Calculated properties

[r2SCAN] added Cu atom in a-La2O3, defect charge +2, energetically preferred site of each cell, arithmetic mean over cells (remark: this method missed its lab check; a learned potential made the glass): separation of the copper atom from its closest neighbor = 1.80 Å